First-principles data

r²SCAN-D4//ωB97X-D3(BJ) run on product complex of the gas-phase abstraction Ni(tmeda)Cl2 + H → Ni(tmeda)Cl + HCl, doublet; tmeda: tetramethylethylenediamine (remark: not checked against measurements) finished: enthalpy at 298 K relative to the separated reactants = -108.8 kJ/mol
HSE06 (partly with r²SCAN force constants) + T-matrix and Boltzmann transport run on GaInZnO₄ [R3m, rhombohedral], lithium substituting for indium (Li_In), ordered approximant, 1e20 defects/cc, each with charge -2, excl. free-carrier scattering, directional avg. (remark: the same calculation in r2SCAN missed its lab check on dopants that give free carriers; the real, disordered material conducts heat much less well; rough, as an atom is too loosely held to be harmonic) finished: lattice thermal conductivity at 300 K (with only the defect's mass change) = 23.4 W/(m K)
PBE0-D3(BJ)//ωB97X-D3(BJ) run on Br atom elimination from SO₂Br upon gas-phase electron capture to leave the SO₂⁻ anion (remark: not checked against measurements) finished: thermochemical threshold energy at 0 K = -0.99 eV
r²SCAN + a Boltzmann size-effect model run on Ni₄YSi [Cmmm, orthorhombic], upper face (100), I along [001], single grain, diffuse surfaces (p = 0), lattice parameters with a less than b (remark: not checked against measurements; its bulk resistivity comes from a calculation that missed its lab check) finished: square-wire resistivity at 295 K (5 nm wide) = 34.5 μΩ cm, square-wire resistivity at 295 K (10 nm wide) = 24.6 μΩ cm, square-wire resistivity at 295 K (20 nm wide) = 19.6 μΩ cm
PBEsol on HSE06 geometries run on diamond cubic Si [Fd-3m], Al on Si's site next to Au on Si's site, charge -1, spin 1/2, about Cs symmetry, nucleus: Si with 3 Si at 2.32 to 2.37 Å and 1 Au at 2.40 Å, with the most spin, mean of 2 alike (remark: the isotropic part lacks core polarization) finished: isotropic ²⁹Si hyperfine coupling a = -63.5 MHz, axial ²⁹Si hyperfine coupling b (A∥ = a + 2b) = -17.2 MHz
RPBE//rev-vdW-DF2 run on H atom transfer from adsorbed CH₂C to the Al-terminated Al₃Ti(110) surface, leaving CHC* finished: activation barrier from the adsorbed reactant = 1.30 eV
LDA run on TiO₂ in its rutile form, coherent (101) epitaxy on WO₂, film symmetry P1, undistorted rutile basis, one domain at 0 K with the strain frozen (remark: the same calculation in r2SCAN+rVV10 missed its lab check; undoped rutile TiO2 comes out much too soft) finished: mean static permittivity = 117, static permittivity normal to the film = 111, static permittivity along a = 81.5, static permittivity along b = 93.0, static permittivity along c = 176
r2SCAN run on antipolar o-ZrO₂ (Pbca) with 6.25% Gd cation substitution compensated by 1.56% vacancies on the O sublattice, unstressed, disorder represented by a single Zr₃₀Gd₂O₆₃ quasirandom cell (remark: not checked against measurements) finished: shortest edge of the pseudocubic cell = 5.066 Å, middle edge of the pseudocubic cell = 5.130 Å, longest edge of the pseudocubic cell = 5.286 Å
rev-vdW-DF2 run on elementary step NH₂* → NH* + H* over the silicon-terminated (021) facet of C49-phase TiSi₂ (axis convention a < c < b) (remark: this method missed its lab check) finished: activation barrier from the adsorbed reactant = 1.16 eV
rev-vdW-DF2 run on H2O2 adsorbed on TiN(111), with a full layer of NH in the places of the next N, coverage 1.08 per nm², intact (remark: not checked against measurements; an idealized termination; at best metastable, as a reacted form is lower in r2SCAN+rVV10) finished: adsorption energy (negative if bound) = -0.41 eV
r²SCAN+rVV10//rev-vdW-DF2 run on dissociation of adsorbed SiI₃CH₃ into SiI₂CH₃* and I* on Si-terminated t-WSi₂(112) (tetragonal) (remark: the same calculation in rev-vdW-DF2 missed its lab check) finished: activation barrier from the adsorbed reactant = 0.43 eV, energy of the transition state relative to the gas-phase reactant = -0.37 eV
LDA on r²SCAN+rVV10 geometries run on unsupported 12-cation-layer (001) slab cleaved from ferroelectric o-ZrO₂ (Pca21), polar axis: c, cell area: 27 Å², adsorbed H₂O: 2 per face, H⁺ moved from positive to negative face: 1 (remark: not checked against measurements; sensitive to the arrangement of H) finished: vacuum level at the polarization's positive face minus that at its negative face = 0.80 eV